{"compound": "MoV3", "space_group": "Fm-3m, No. 225", "method": "PET-OMAD-S (machine-learned potential)", "formation energy [eV/atom]": -0.1}
{"compound": "inverse Heusler SnNiMn2", "method": "r2SCAN", "remark": "not the ground state", "formation energy [eV/atom]": 0.0}